DFT results

A C atom (in a molecule with no bond to the surface; bonded to H and 2 N; C-N 1.32 to 1.34 Å) of intact adsorbed 1,2,4-triazole on amorphous SiO2 with 4.1 Si-CH3 groups/nm² (surface coverage 0.69 nm⁻²) was studied in r2SCAN ΔSCF on r2SCAN+rVV10 geometries (remark: not checked against measurements; one small patch, and a learned potential made the glass), where its core-level C 1s binding-energy shift (relative to C bonded to H and 2 N in gaseous triazole, 1.32 and 1.34 Å from its heavy neighbours) equals -1.72 eV, its initial-state part of the C 1s shift (relative to C bonded to H and 2 N in gaseous triazole, 1.32 and 1.34 Å from its heavy neighbours) equals -0.56 eV and its final-state (screening) part of the C 1s shift (relative to C bonded to H and 2 N in gaseous triazole, 1.32 and 1.34 Å from its heavy neighbours) equals -1.16 eV.